Calculated properties

- Sn4PtS9Se in Cm, sheet, 2 layers: DFT (LDA) (remark: doubtful) VBM depth below vacuum 6.63 eV
- Rb₅Au₃O₂ (100) surface in Pbam, d_slab = 7.3 Å: HISS VBM depth below vacuum 3.85 eV
- RhBr₃ in C2/m, atomically thin sheet, 2-layer slab: r2SCAN+D3(BJ) VBM depth below vacuum 6.35 eV
- KNaZnSe₂ (001) surface in C2/c, d_slab = 10.8 Å: r2SCAN+D3(BJ) VBM depth below vacuum 4.77 eV
- Rb₂CdSnTe₄ (100) surface in I4̄2m, d_slab = 13.1 Å: DFT-HSE06 VBM depth below vacuum 5.80 eV
- monoclinic HfO2 in P21/c, (100) surface, 15.1 Å film: DFT-HSE06 VBM depth below vacuum 8.25 eV
- KAgSe (100) surface in P4/nmm, d_slab = 4.4 Å: HSEsol VBM depth below vacuum 3.06 eV
- ordered MoSe₁.₅Te₀.₅ in Pm, atomically thin sheet, 1L: r2SCAN+D3(BJ) (remark: doubtful) VBM depth below vacuum 5.36 eV
- FrLuSe₂, (112̄0)-cut slab, slab thickness of about 8 Å, surface indexed in the ordered cell: HSEsol VBM depth below vacuum 4.73 eV
- ordered LiBa₀.₅Sr₀.₅Sb (112̄0) surface in P3̄m1, d_slab = 9.7 Å: DFT (LDA) VBM depth below vacuum 3.57 eV
- Ge₅Si (100) surface in P2₁, hydrogen-terminated film, 11.8 Å thick: DFT-r2SCAN VBM depth below vacuum 5.04 eV
- ScCuOS (100) surface in P4/nmm, d_slab = 14.4 Å: DFT (LDA) (remark: doubtful: the cells may differ in a second way, such as a distortion that only some of them made, so their differences needn't come from the stated change) VBM depth below vacuum 4.51 eV
- RhSbS₃ in P2₁/m, atomically thin sheet, 2-layer slab: r2SCAN+D3(BJ) VBM depth below vacuum 5.07 eV
- Sr₂MgSb₂ (100) surface in Cmc2₁, d_slab = 9.5 Å: DFT-r2SCAN VBM depth below vacuum 3.77 eV
- Ti₂PdS₆ in P1̄, atomically thin sheet, 3-layer slab: optB88-vdW VBM depth below vacuum 5.64 eV
- BaMnF₄ (010) surface in Cmc2₁, d_slab = 22.6 Å: DFT-HSE06 (remark: not the ground state) VBM depth below vacuum 5.62 eV